Computed values

Crystal, Space group, System, measured, Method, Result
HfVTi2Si4, Pmm2, -, -, r2SCAN meta-GGA, mass density 5.989 g/cm³; average nearest-neighbor distance ⟨dNN⟩ 2.558 angstrom; unit-cell edge length a 3.569 angstrom; b-axis lattice constant 7.408 angstrom; cell parameter along the c axis 4.589 angstrom; average V-site bond length (12 nearest neighbors) 2.827 angstrom
fcc yttrium trihydride, -, -1.2% (001) biaxial strain, unstrained YH3 (hexagonal close-packed): density 3.946 g/cm³ (X-ray density), DFT (PBEsol), mass density 4.606 g/cm³; average nearest-neighbor distance ⟨dNN⟩ 2.209 angstrom; distance from hydrogen to the closest atom in its first coordination shell 2.209 angstrom; longest H–X distance (X = first-shell neighbor) 2.209 angstrom; ε⊥ (normal to the (001) plane) 2.322 %